[HSE06] NaAgSr2Cl6 [R3]: calculated bandgap energy = 5.07 eV
[r2SCAN+rVV10] CsRbTl2Te2 [P-3m1]: number of electrons in occupied 5p states per Cs atom = 5.9, occupied Cs 5p band centre relative to the VBM = -9.26 eV, number of electrons in occupied 4p states per Rb atom = 6.0, occupied Rb 4p band centre relative to the VBM = -12.03 eV, number of electrons in occupied 6s states per Tl atom = 1.9, occupied Tl 6s band centre relative to the VBM = -5.33 eV
[r²SCAN] Ti6AuC4 [Cmcm]: formation energy = -0.87 eV/atom
[r²SCAN] SrVSeO6 [P-31c]: E(VB) − E(VB−1) in the spin channel of the valence-band maximum = 0.00 eV
[r²SCAN] PaPu4O10 [I4/m]: volume magnetization μ0M = 1.00 T, spin polarization P at the Fermi energy = 100 %
[r²SCAN] La2YInO6 [P21/c, #14]: average QTAIM atomic volume of La = 18.7 Å³, average QTAIM atomic volume of Y = 11.9 Å³, average QTAIM atomic volume of In = 11.5 Å³, average QTAIM atomic volume of O = 14.3 Å³
[r²SCAN] HfNb2N [P4/nmm]: bulk modulus B0 = 205 GPa
[r²SCAN] TaRh2 [Pnma]: average Bader charge of Ta = 1.55 e, average Bader charge of Rh = -0.78 e